Calculated properties

| Crystal | Space group | Functional | Spin contribution to the Ce magnetic moment [μB] | Spin contribution to the Co magnetic moment [μB] |
|---|---|---|---|---|
| CeCoIn$_{5}$ | No. 123 | vdW-DF-cx | 0.69 | 0.00 |